MgMoO6Te in P312, No. 149; DFT-HSE06 (remark: doubtful); mean electron mass 1.56 m_e
Al2Na2OSe3 in C2, No. 5; r2SCAN+D4; mean electron mass 0.27 m_e